DFT results

[PW6B95-D3(BJ)//ωB97X-D3(BJ)] reactant complex of the gas-phase oxygen transfer MoCp2 + N2O → MoOCp2 + N2, triplet electronic state (remark: not checked against measurements): ΔH_298 with respect to the isolated reactants = -12.0 kJ/mol
[PW6B95-D3(BJ)//ωB97X-D3(BJ)] the reactant complex of the gas-phase abstraction SnCl2 + SiH3 → SnCl + SiH3Cl, doublet (remark: not checked against measurements): ΔH_298 with respect to the isolated reactants = -81.0 kJ/mol
[ωB97M-V//ωB97X-D3(BJ)] ligand-exchange intermediate for CuI(g) + BH3(g) → CuH(g) + BH2I(g), singlet state, off-pathway, with both old and new bonds present (remark: not checked against measurements): ΔH_298 with respect to the isolated reactants = -85.7 kJ/mol
[r²SCAN-D4//ωB97X-D3(BJ)] product complex of the gas-phase reaction Hf(N(CH3)2)3Cp + Si(OH)(NH2)3 → Hf(OSi(NH2)3)(N(CH3)2)3 + CpH, singlet; second reactant: a molecular model of a silanol on nitride; surface modeled: silicon nitride (remark: not checked against measurements): ΔH_298 with respect to the isolated reactants = -44.0 kJ/mol
[r²SCAN-D4//ωB97X-D3(BJ)] ligand-exchange intermediate for RhCl3(g) + Al(C2H5)3(g) → Rh(C2H5)Cl2(g) + Al(C2H5)2Cl(g), in the singlet state, with the new bonds and those yet to be cleaved (remark: not checked against measurements; a ground state's spin is unsure): ΔH_298 with respect to the isolated reactants = -309.8 kJ/mol
[r²SCAN-D4//ωB97X-D3(BJ)] reactant-side complex in the gas-phase protolytic ligand exchange NbF5 + (CH3)2NNH2 → Nb(CH3N(CH3)NH)F4 + HF, spin multiplicity 1 (remark: not checked against measurements): ΔH_298 with respect to the isolated reactants = -125.1 kJ/mol
[ωB97M-V//ωB97X-D3(BJ)] reactant complex of the gas-phase insertion Pt(MeCp)(CH3)3 + SiH2 → Pt(SiH2CH3)(MeCp)(CH3)2, spin multiplicity 1 (remark: not checked against measurements): ΔH_298 with respect to the isolated reactants = -23.9 kJ/mol
[PW6B95-D3(BJ)//ωB97X-D3(BJ)] post-reactive complex for In(CH3)3 + AlCl3 → In(CH3)2Cl + Al(CH3)Cl2 (ligand exchange, gas phase), spin multiplicity 1 (remark: not checked against measurements): ΔH_298 with respect to the isolated reactants = -167.7 kJ/mol
[r²SCAN-D4//ωB97X-D3(BJ)] reactant complex of the gas-phase ligand exchange Cu(acac)2 + AlH3 → CuH(acac) + AlH2(acac), doublet; acac: acetylacetonate (remark: not checked against measurements): ΔH_298 with respect to the isolated reactants = -112.2 kJ/mol
[r²SCAN-D4//ωB97X-D3(BJ)] post-reactive complex for MoOF4 + SiH2Cl2 → MoOClF3 + SiH2ClF (ligand exchange, gas phase), spin multiplicity 1 (remark: not checked against measurements): ΔH_298 with respect to the isolated reactants = -54.7 kJ/mol
[PBE0-D3(BJ)//ωB97X-D3(BJ)] encounter complex for gas-phase conversion of MoI4 and Al(CH3)3 into Mo(CH3)I3 and Al(CH3)2I by ligand exchange, triplet electronic state (remark: not checked against measurements): ΔH_298 with respect to the isolated reactants = -27.5 kJ/mol
[r²SCAN-D4//ωB97X-D3(BJ)] the product complex of the gas-phase abstraction MoO2Cl2 + SiCl3 → MoO2Cl + SiCl4, doublet (remark: not checked against measurements): ΔH_298 with respect to the isolated reactants = -36.2 kJ/mol
[PBE0-D3(BJ)//ωB97X-D3(BJ) (ωB97X-V for some structures)] post-reactive complex for MoF5 + Al(CH3)3 → Mo(CH3)F4 + Al(CH3)2F (ligand exchange, gas phase), multiplicity: doublet (remark: not checked against measurements): ΔH_298 with respect to the isolated reactants = -226.0 kJ/mol
[ωB97M-V//ωB97X-D3(BJ)] ligand-exchange intermediate for HfI4(g) + Al(CH3)2Cl(g) → HfClI3(g) + Al(CH3)2I(g), in the singlet state, with the new bonds and those yet to be cleaved (remark: not checked against measurements): ΔH_298 with respect to the isolated reactants = -74.0 kJ/mol
[r²SCAN-D4//ωB97X-D3(BJ)] the reactant complex of the gas-phase reaction MoOF4 + Si(NH2)4 → Mo(OSi(NH2)3)(NH2)F4, singlet; second reactant: a molecular model of an amino group; surface modeled: silicon nitride (remark: not checked against measurements): ΔH_298 with respect to the isolated reactants = -68.3 kJ/mol
[PW6B95-D3(BJ)//ωB97X-D3(BJ)] intermediate of the gas-phase ligand exchange Ni(CH2CHCH2)Cp + AlH3 → NiHCp + AlH2(CH2CHCH2), in the singlet state, with the new bonds and those yet to be cleaved (remark: not checked against measurements): ΔH_298 with respect to the isolated reactants = -90.1 kJ/mol
[r²SCAN-D4//ωB97X-D3(BJ)] intermediate of the gas-phase silylation Rh(acac)(cod) + Si2H6 → Rh(SiH3)(cod) + SiH3OC(CH3)(CHC(CH3)(O)), singlet, whose only reacting bonds are the old Rh-O and the new Rh-Si; acac: acetylacetonate, cod: 1,5-cyclooctadiene (remark: not checked against measurements): ΔH_298 with respect to the isolated reactants = -34.8 kJ/mol
[ωB97M-V//ωB97X-D3(BJ)] an intermediate of the gas-phase ligand exchange HfF4 + AlH(CH3)2 → HfHF3 + Al(CH3)2F, singlet, with both the old and the new bonds (remark: not checked against measurements): ΔH_298 with respect to the isolated reactants = -119.9 kJ/mol
[ωB97M-V//ωB97X-D3(BJ)] the reactant complex of the gas-phase oxidative addition PtCl2(CO) + N2H4 → Pt(NH2)2Cl2(CO), singlet (remark: not checked against measurements): ΔH_298 with respect to the isolated reactants = -216.2 kJ/mol
[ωB97M-V//ωB97X-D3(BJ)] reaction intermediate on the gas-phase addition pathway from MoO2Cl2 and HCHO to Mo(HCOO)(OH)Cl2, singlet, whose only reacting bonds are the old H-C and the new C-O (remark: not checked against measurements): ΔH_298 with respect to the isolated reactants = 10.7 kJ/mol
[PW6B95-D3(BJ)//ωB97X-D3(BJ)] reactant complex of the gas-phase reaction Si(CH3)3(NHSi(CH3)3) + Si(OH)(CH3)(OSiH3)2 → Si(CH3)(OSiH3)2(OSi(CH3)3) + Si(CH3)3(NH2), singlet; second reactant: a molecular model of a silanol beside a methyl; surface modeled: a low-k organosilicate (remark: not checked against measurements): ΔH_298 with respect to the isolated reactants = -41.2 kJ/mol
[PBE0-D3(BJ)//ωB97X-D3(BJ)] reactant complex of the gas-phase insertion Si(CH3)3(N(CH3)2) + SiCl2 → CH3N(CH3)Si(CH3)2SiCl2CH3, spin multiplicity 1 (remark: not checked against measurements): ΔH_298 with respect to the isolated reactants = -103.9 kJ/mol
[ωB97M-V//ωB97X-D3(BJ)] reactant-side complex (gas-phase protolysis, Nb(CH3)3Cl2 + HCl → Nb(CH3)2Cl3 + CH4), spin multiplicity 1 (remark: not checked against measurements): ΔH_298 with respect to the isolated reactants = -11.9 kJ/mol
[ωB97M-V//ωB97X-D3(BJ)] complex between the products WOClF3 and HF of the gas-phase WOF4 + HCl protolysis, spin multiplicity 1 (remark: not checked against measurements): ΔH_298 with respect to the isolated reactants = -7.2 kJ/mol
[r²SCAN-D4//ωB97X-D3(BJ)] complex between the products TaI4 and HI of the gas-phase TaI5 + H abstraction reaction, multiplicity: doublet (remark: not checked against measurements; strong spin-orbit coupling is left out): ΔH_298 with respect to the isolated reactants = -108.0 kJ/mol
[PW6B95-D3(BJ)//ωB97X-D3(BJ)] encounter complex for gas-phase conversion of SiCl(CH3)3 and BH3 into SiH(CH3)3 and BH2Cl by ligand exchange, spin multiplicity 1 (remark: not checked against measurements): ΔH_298 with respect to the isolated reactants = -29.0 kJ/mol
[ωB97M-V//ωB97X-D3(BJ)] the reactant complex of the gas-phase reaction HfI4 + Si(NH2)3 → HfI3 + SiI(NH2)3, doublet; second reactant: a molecular model of a K centre, which is a threefold Si with an unpaired electron; surface modeled: silicon nitride (remark: not checked against measurements; strong spin-orbit coupling is left out): ΔH_298 with respect to the isolated reactants = -153.8 kJ/mol
[PBE0-D3(BJ)//ωB97X-D3(BJ)] the product complex of the gas-phase protolysis Pt(CH2CHCH2)2 + HCl → Pt(CH2CHCH2)Cl + CH3CHCH2, singlet (remark: not checked against measurements): ΔH_298 with respect to the isolated reactants = -115.8 kJ/mol
[PW6B95-D3(BJ)//ωB97X-D3(BJ)] reactant complex of the gas-phase reaction Si(CH3)3(N(CH3)2) + SiF(OH)(OSiH3)2 → Si(CH3)3(OSiF(OSiH3)2) + HN(CH3)2, singlet; second reactant: a molecular model of a silanol beside a fluoride; surface modeled: silica (remark: not checked against measurements): ΔH_298 with respect to the isolated reactants = -49.7 kJ/mol
[PW6B95-D3(BJ)//ωB97X-D3(BJ)] pre-reaction complex of the gas-phase oxidative addition Co(CO)2(NO) + CH3CH2I → Co(C2H5)I(CO)2(NO), spin multiplicity 1 (remark: not checked against measurements; spin-contaminated): ΔH_298 with respect to the isolated reactants = -65.9 kJ/mol
[ωB97M-V//ωB97X-D3(BJ)] the product complex of the gas-phase silylation CuCl + Si2Cl6 → Cu(SiCl3) + SiCl4, singlet (remark: not checked against measurements): ΔH_298 with respect to the isolated reactants = -94.0 kJ/mol
[PW6B95-D3(BJ)//ωB97X-D3(BJ)] gas-phase encounter complex of Al(CH3)3 and Si(NH2)4 leading to Al(CH3)2(NH2) and Si(CH3)(NH2)3, singlet; second reactant: a molecular model of an amino group; surface modeled: silicon nitride (remark: not checked against measurements): ΔH_298 with respect to the isolated reactants = -102.6 kJ/mol